Calculated properties

At the M06-SX level, Ag3NbS2TeSe (space group Cm) shows a theoretical energy band gap of 2.36 eV. At the PET-OMAD-S (machine-learned potential) level, CdZn4S3Te2 (space group R3m) shows a V/N of 23.7 Å3/atom.